## CoFeAs in P4/nmm
r2SCAN-L results
V/N: 12.6 Å³/atom

## MgY₂HfO₆ in No. 146
MS0 results
average electron effective mass: 0.65 m0

## La₂NiCu in No. 123
PBEsol results
density of states within about 0.2 eV of the Fermi energy: 1.110 states/eV per atom
mean magnitude of the group velocity on the Fermi surface: 3.573 10⁵ m/s
relative total energy (P21/m phase taken as zero): 73.53 meV/atom

## ordered BeZnS₀.₅Te₁.₅ in No. 25, at 1.5 GPa
HSE06 results
strong-absorption onset (α = 10 μm⁻¹): 3.837 eV
R(589 nm): 20.79 %
refractive index n (λ = 589 nm): 2.676
absorption index k at 589 nm: 0.000
refractive index n (λ = 193 nm): 2.687
absorption index k at 193 nm: 2.787

## Na₂PdNiH₆ in No. 164
r2SCAN results
C33: 219.5 GPa
C44: 3.63 GPa

## MoIrCo₅Al in No. 38, -0.5% biaxial strain in the (100) plane
r2SCAN results
distance from molybdenum to the furthest atom in its first coordination sphere: 2.658 Å
ε_⊥ (normal to the (100) plane): 0.340 %

## Bi2Se2Te in R3m
rVV10 results
bulk modulus B_0: 37 GPa

## Hf₃NbZn₈ in No. 156
r2SCAN results
density of states within about 0.4 eV of the Fermi energy: 0.800 states/eV per atom

## monoclinic BaBiO₃ in No. 12
r2SCAN results
calculated band-gap energy: 0.29 eV

## CuSiF6 in R-3
PBEsol results
V/N: 11.1 Å³/atom

## Nb₅Ni in No. 123
WC results
density of states within about 0.2 eV of the Fermi energy: 1.220 states/eV per atom

## FeCu₇ in No. 139
HSE06 results
V/N: 12.3 Å³/atom